Computed values

We ran PBEsol on Ta-site Co in C15 TaCr2 (on 1 of 8 sublattice sites) and found that its average DOS within approximately ±0.4 eV of the Fermi level is 1.030 states/eV per atom, its spin polarization P close to the Fermi level is -6.68 %, its cell spin magnetic moment is 1.915 μ_B and its largest on-site spin moment is 1.185 μ_B.
We ran r2SCAN on the Hg2 Mg1 Se5 Zn2 (100) surface (No. 119) (4.2 Å slab) and found that its conduction band minimum below the vacuum level is 3.80 eV.
When a neutral N-on-C antisite (next to 4 Nb and 1 Ti) in TiNbCN (P-6m2) (36-atom cell, from the pure elements) is calculated with PBEsol, the E_f is -1.62 eV.
When Zr5TiBSb2 (Amm2) is calculated with PBEsol, the formation energy per atom is -0.66 eV per atom.
We ran optB88-vdW on HfSnS2Te2 (P-3m1) (remark: doubtful) and found that its average DOS within approximately ±0.4 eV of the Fermi level is 0.216 states/eV per atom.
We ran AM05 on Zn-site Mg (site 2 of 2) in Bi1 Pd12 Zn3 (No. 123) (on 1 of 6 sublattice sites) and found that its average DOS within approximately ±0.4 eV of the Fermi level is 0.769 states/eV per atom.
When a neutral Sc vacancy in a sheet of ScTe3 (32-atom cell) is calculated with mBEEF (remark: doubtful), the work function φ is 5.23 eV.
When Na-site Pb in Cs1 K1 Na2 Te2 (No. 12) (on 1 of 8 sublattice sites) is calculated with vdW-DF2, the cell spin magnetic moment is 1 μ_B and the largest on-site spin moment is 0.628 μ_B.
When the Al2 Co3 W1 (110) surface (No. 123) (5.8 Å slab) is calculated with HSE06, the average DOS within approximately ±0.2 eV of the Fermi level is 0.481 states/eV per atom.
When Ru-site Fe (next to 2 Al, 2 Rh, 4 Ru and 6 Ti) in Al2 Rh1 Ru3 Ti2 (No. 25) (on 1 of 12 sublattice sites) is calculated with PBEsol, the substitution energy E_sub is 0.68 eV.
We ran r2SCAN on the Au3 Cu1 Mg2 (010) surface (No. 65) (20.2 Å slab) and found that its ⟨d_NN⟩ is 2.717 Å, its slab thickness between the outermost nuclei is 18.25 Å and its closest atom–atom distance is 2.656 Å.
We ran PBEsol on the Ni2 Pd1 Pt1 (11-20) surface (No. 166) (5.3 Å slab) and found that its work function φ is 4.99 eV.
When Cu-site Ge in Cu3 Sn1 (No. 194) (on 1 of 18 sublattice sites) is calculated with r2SCAN+SOC (remark: doubtful: it includes the strain energy of another functional's geometry), the substitution energy E_sub is 1.16 eV.
When the (10-10) surface of Ta3V3Rh2 (R32) (10.0 Å film) is calculated with HSE06, the work function φ is 4.01 eV.
When Al2 Ni3 (No. 43) is calculated with PBEsol (remark: without LO-TO splitting), the highest-frequency Γ mode without LO–TO splitting is 380 cm-1.
We ran r2SCAN on Al4 Mo1 (No. 8) and found that its average DOS within approximately ±0.4 eV of the Fermi level is 0.338 states/eV per atom.
We ran PET-MAD-S 1.6 (machine-learned potential) on Y substituting for Ti in rock-salt TiN (Fm-3m) (1 in 16) and found that its substitution energy E_sub is 1.15 eV.
When Bi2 C1 Ti6 (No. 139) is calculated with HSE06 (remark: doubtful: it includes the strain energy of another functional's geometry), the formation energy per atom is -0.33 eV per atom.
We ran GW (G0W0 from HSE06) on a neutral Si-on-Ge antisite in Si5CGe4 (I-4) (40-atom cell) and found that its theoretical largest energy gap near the Fermi level is 1.222 eV and its theoretical HOMO-LUMO energy gap ΔE_HL is 1.222 eV.
We ran HSE06 on the Ba1 Bi1 Cd1 F1 (100) surface (No. 129) (4.6 Å slab) and found that its conduction band minimum below the vacuum level is 2.78 eV.
When a neutral Pd vacancy (4-fold site) in F5 Pd2 Rb1 (No. 74) (32 atoms per supercell, pure elements as reference) is calculated with PET-MAD-S 1.6 (machine-learned potential), the E_f is -0.11 eV.
We ran r2SCAN on a neutral Ti vacancy in Ni6 Ti1 Zn1 (No. 123) (32-atom supercell) and found that its average DOS within approximately ±0.4 eV of the Fermi level is 0.706 states/eV per atom, its spin polarization P close to the Fermi level is -56.80 %, its cell spin magnetic moment is 8.346 μ_B and its largest on-site spin moment is 0.514 μ_B.
We ran HSE06 on the Au1 Sb1 Sn1 (001) surface (No. 198) (13.3 Å slab) (remark: doubtful: it includes the strain energy of another functional's geometry) and found that its surface energy σ is 0.35 J m⁻².
We ran r2SCAN on the Mn2 S4 Ti1 (010) surface (No. 12) (8.2 Å slab) (remark: doubtful: it includes the strain energy of another functional's geometry) and found that its surface energy σ is 0.42 J m⁻².